| Crystal | System | Theory | Remark | Result |
|---|---|---|---|---|
| a free-standing (-111) film of 8 cation layers cut from monoclinic (P21/c) Hf0.5Zr0.5O2 | Hf and Zr in alternate planes, with 4 × (O replaced by 2 F) on each face per 44 Å² cell | r²SCAN on r²SCAN+rVV10 geometries | not checked against measurements | surface formation energy (mean of both faces, relative to the crystal and free HF and H2O at 0 K) -1.2 J m⁻²; ΔE vs. bulk m-phase (P21/c) and free HF and H2O at 0 K -206.1 meV per cation; ΔE per O → 2 F exchange vs. the bare slab (HF in, H2O out, negative if favorable) -1.644 eV; magnitude of the vacuum-level step across the film 0.32 eV |
| unsupported (100) nanosheet comprising 6 cationic layers of orthorhombic Pca21-ZrO2 | polar axis ∥ c, 1 (3 O → 2 N)/26 Å² per face | r²SCAN+rVV10 | not checked against measurements | surface formation energy (mean of both faces, relative to the crystal and free NH3 and H2O at 0 K) 5.5 J m⁻²; ΔE vs. bulk m-phase (P21/c) and free NH3 and H2O at 0 K 1510.2 meV per cation; ΔE_bulk of the parent phase relative to the m-phase (P21/c) 34.8 meV per cation; substitution energy relative to the bare film per 3 O replaced with 2 N, with NH3 as reactant and H2O as product (negative if favourable) 6.016 eV; magnitude of the vacuum-level step across the film 0.04 eV; IE shift vs. bare film (from bulk Ev, avg. of both faces) -0.23 eV |
| freestanding nanosheet of polar Pmn2_1-phase HfO2 with (010) faces and 4 cation layers | indexed with a = 3.4 Å, b = 5.1 Å, c = 3.8 Å, no adsorbates | one-shot HSE06 on r²SCAN+rVV10 orbitals and geometries | not checked against measurements | surface formation energy (mean of both faces) 0.9 J m⁻²; relative energy with the bulk monoclinic (P21/c) phase set to zero 484.1 meV per cation; ΔE_bulk of the parent phase relative to the m-phase (P21/c) 136.2 meV per cation |